Computed values

Q: What does r2SCAN on r2SCAN+rVV10 geometries give for a surface O atom (bonded to H, and to Si of the adsorbate; accepting an H bond from O; 0.4 Å above the adsorbate-free surface's top heavy atom) beside reacted Si2H6 (split into H3OSi (with OH from the slab, on Ge) and H4Si (with no bond to the surface)) on Ge(100)-(2×1), with one OH and one H on each dimer, and every OH on the same side of the row (coverage 0.78 per nm²) (remark: other products may be lower)?
A: The ground-state QTAIM charge of O is -1.45 e and the O Bader charge (core-hole state, incl. hole charge) is -0.90 e.

Task: estimate the PBEsol at r2SCAN's lattice result for La incorporated on the Hf sublattice paired with an interstitial H atom in ferroelectric orthorhombic HfO₂ (charge 0, C1 symmetry, local vibrational mode: the 2nd highest of 2, a bend or wag of H across its bond to O).
Answer: harmonic vibrational frequency 927 1/cm